Calculated properties

| Compound | Symmetry | Case | Functional | Result |
|---|---|---|---|---|
| FeGdPt | Imma | (001) biaxial strain, ε = -1.2% | GGA-PBE | longest distance from Gd to its first shell of neighbours 3.320 Å; strain normal to the (001) plane 1.186 % |
| GdGe2Y | Amm2 | - | GGA-PBEsol | longest distance from Gd to its first shell of neighbours 3.197 Å |
| GdNi | Cmcm | - | GGA-PBE | longest distance from Gd to its first shell of neighbours 3.003 Å |